Simulation summary

Q: What does DFT (r2SCAN) give for Ti3Ta2Mn3 in Immm?
A: The D(E$_{F}$) with spin-orbit interaction is 1.04 per eV per atom and the SOC-corrected cohesive energy is 4.87 eV per atom.

Task: estimate the DFT (r2SCAN) result for Ta$_{4}$MnSi in P4/mcc, #124.
Answer: D(E$_{F}$) with spin-orbit interaction 0.81 per eV per atom and SOC-corrected cohesive energy 6.61 eV per atom